{"formula": "tetragonal La4ScTe5", "sg": "I4/mmm", "xc": "r²SCAN+rVV10", "mean La Bader volume [Å³]": 24.5, "mean Sc Bader volume [Å³]": 14.3, "mean Te Bader volume [Å³]": 41.8}
{"formula": "trigonal Ba3InO9Pu2", "sg": "P-3m1", "xc": "DFT-r2SCAN", "mean atomic volume [Å³ per atom]": 16}